Calculated properties

monoclinic HfO2(-111) hydroxylated to 2.3 bridged and 2.3 terminal OH groups/nm², surface O atom (bonded to 3 Hf, and to Hf of the adsorbate; 1.4 Å below the adsorbate-free surface's top heavy atom) beside the adsorbed product of the step O-HfBr3* + H2O → O-HfBr2(OH)* + HBr (earlier: HfBr4 binds at O-H and loses Br as HBr), surface coverage 0.76 nm⁻²
functional: r2SCAN+rVV10
remark: the product may have lower forms
smallest bond length d(O–Hf): 2.12 Å
d_max(O–Hf): 2.30 Å
substrate–adsorbate bond distance d(O–Hf): 2.22 Å